First-principles data

compound & symmetry & functional & atomic volume [Å3/atom] \\
\hline
AsBi$_5$La$_8$ & I-4 & r2SCAN+rVV10 & 33.1 \\
Ag$_3$Cd$_2$Cl$_8$ & C2/m & r2SCAN+rVV10 & 24.0 \\
AsBa$_6$Sb$_3$ & P2$_1$/c & r2SCAN+rVV10 & 45.7 \\
CeI2Br2 & C2/c & r2SCAN+rVV10 & 39.6 \\